When selenium substituting for nickel in hexagonal perovskite BaNiO3 (sublattice concentration 1/6) is calculated with WC (remark: doubtful: it includes the strain energy of another functional's geometry), the substitution energy is 2.79 eV.
We ran DFT (LDA) on indium substituting for zinc (site 6 of 7) in CdZn7Te8 [Cm] (sublattice concentration 1/21) (remark: doubtful: it includes the strain energy of another functional's geometry) and found that its substitution energy is 1.15 eV.
When Rh substituting for Sn in Cu2ZnSnS4 [I-42m] (1 in 5) is calculated with PET-OMat-S (machine-learned potential), the substitution energy is 1.28 eV.
We ran r²SCAN+SOC on antimony substituting for sulfur (site 3 of 8) in NbSn3S8 [P3m1] (sublattice concentration 1/24) (remark: doubtful: it includes the strain energy of another functional's geometry) and found that its substitution energy is 2.39 eV.
When barium substituting for lanthanum in LaScC [Pmmn] (sublattice concentration 1/12) is calculated with DFT-PBEsol, the substitution energy is 0.73 eV.
We ran OFR2 on tin substituting for scandium in NiAs-type ScTe [P6_3/mmc] (sublattice concentration 1/24) (remark: doubtful: it includes the strain energy of another functional's geometry) and found that its substitution energy is 2.93 eV.
We ran DFT (LDA) on gallium substituting for tellurium in TeSe2 [C2] (sublattice concentration 1/8) (remark: doubtful: it includes the strain energy of another functional's geometry) and found that its substitution energy is -0.70 eV.
We ran DFT-PBEsol on gallium substituting for iron in L21 FeCo2Ge (sublattice concentration 1/8) and found that its substitution energy is -0.22 eV.